DFT results

* Au2KP2 [I4/mmm, #139], at the lattice parameters of KRh2P2: r²SCAN D(E) averaged from about 0.2 eV below to about 0.2 eV above EF 0.550 states/eV per atom, direction-averaged Drude plasma frequency 4.321 eV, ab-plane unscreened plasma frequency 4.625 eV, Drude plasma frequency for light polarized along c 3.636 eV, product of resistivity and electron mean free path, averaged over directions 13.95 10⁻¹⁶ Ω m², ρλ perpendicular to the c-axis 11.76 10⁻¹⁶ Ω m²
* MoTi3CN3 [Pmm2, #25]: TM D(E) averaged from about 0.2 eV below to about 0.2 eV above EF 0.429 states/eV per atom